Calculated properties

r²SCAN+rVV10 run on Co2PtNi in P4/mmm, neutral O interstitial, 32-atom cell finished: average DOS within approximately ±0.4 eV of the Fermi level = 0.758 states/eV per atom, spin polarisation near the Fermi level = -66.02 %, total spin magnetic moment of the cell = 41.91 Bohr magnetons, largest atomic spin magnetic moment = 2.141 Bohr magnetons
GGA-PBEsol run on La5CS4, (110) thin film, approximately 13 Å thick, {210} in cubic notation finished: a-axis length = 5.768 Å, lattice parameter b = 12.85 Å, mean nearest-neighbour distance = 2.729 Å, vertical height h between the lowest and highest atoms = 11.49 Å
DFT-LDA run on TaWS3Se in Pm finished: average DOS within approximately ±0.2 eV of the Fermi level = 0.403 states/eV per atom
WC run on TiMoN(110) surface in No. 109, 4.4 Å thick layer finished: calculated band-gap energy = 0.00 eV
r²SCAN run on AuO in C2/c, neutral Au vacancy (next to 2 O), 32-atom cell finished: average nearest-neighbor outward relaxation at the defect site = 0.008 Å, maximum displacement of a host atom from its unrelaxed position = 0.073 Å
PBE0@PBE run on W2SnS4Se2, Sn_{Se} (q = 0) center (8-fold site) in a sheet, 27-atom supercell (remark: doubtful) finished: valence band maximum below the vacuum level = 5.78 eV
PBEsol+DMFT run on inverse trirutile Cr2WO6(100) surface, 6.8 Å thick layer (remark: not the ground state) finished: largest lasting magnetic moment of any d shell in the paramagnetic regime = 2.886 Bohr magnetons, maximum equal-time d-shell moment = 3.034 Bohr magnetons
r²SCAN run on Ca3PdZn8(100) surface in No. 12, 13.1 Å thick layer finished: E_vac − EF = 3.28 eV
HSE run on CsHSe, (100) thin film, with a thickness of about 10 Å, orientation given in the ordered crystal's own axes finished: valence band maximum below the vacuum level = 4.70 eV
HSE run on Bi2AsS2 in C2/m finished: a-axis length = 10.94 Å, lattice parameter b = 4.060 Å, cell length c = 12.84 Å, crystallographic density Dx = 7.043 g/cc, mean nearest-neighbour distance = 2.545 Å, interaxial angle β in the conventional cell = 113.0 °
HISS run on Ti2Pt2Cu2InAl in No. 115, W_{Ti} center (14-fold site), 1 out of 8 (remark: doubtful) finished: average DOS within approximately ±0.4 eV of the Fermi level = 0.201 states/eV per atom
r²SCAN run on Y6CoCu5 in Immm, (001) surface, 14.4 Å film finished: mean nearest-neighbour distance = 2.829 Å, film thickness measured between the outermost atomic centers = 12.15 Å, minimum nearest-neighbour distance = 2.757 Å
r²SCAN run on Fe2ZrO5 in No. 63 finished: a-axis length = 3.795 Å, lattice parameter b = 10.07 Å, cell length c = 10.38 Å
HSE run on MnPbTeO6(11-20) surface in No. 149, 5.1 Å thick layer (remark: not the ground state) finished: valence band maximum below the vacuum level = 7.57 eV
r²SCAN run on Sc4GeSe3 in I4/mmm, neutral N interstitial, 32-atom cell, from the pure elements finished: energy of formation = -0.04 eV
r²SCAN+rVV10 run on Cr2Se2ClI in No. 25, two-dimensional structure, layer count 1 finished: largest atomic spin magnetic moment = 3.012 Bohr magnetons
MS-B86bl run on Pt3Al in P4/mbm, Ca substituting for Pt (site 3 of 3), 1 in 24 (remark: doubtful: it includes the strain energy of another functional's geometry) finished: substitution energy E_sub = 0.54 eV
SevenNet-0 (machine-learned potential) run on SrNb2O6 in No. 55 finished: bulk elastic modulus = 96 GPa
GGA-PBEsol run on Cr2Pd3Pt3 in No. 69 finished: bulk elastic modulus = 231 GPa
vdW-DF3-opt1 run on Ti2V3C4(001) surface in No. 12, 19.0 Å thick layer finished: E_vac − EF = 3.35 eV
HSE run on Mn in P63/mmc, (0001) surface, 4.0 Å film finished: E_vac − EF = 4.69 eV [lab value: Mn (I-43m): work function = 3.76 eV (photoelectric)]
r²SCAN run on In6AlGa3P10 in No. 6 finished: E_form = -0.41 eV per atom
rev-vdW-DF2 run on Hf2TaNb3C6 in P-3m1, neutral Ta-on-Hf antisite, 36-atom cell finished: average DOS within approximately ±0.4 eV of the Fermi level = 0.316 states/eV per atom
r²SCAN run on delafossite CuAlO2 in R-3m, Ta substituting for Cu, 6.25% Ta finished: total spin magnetic moment of the cell = 2 Bohr magnetons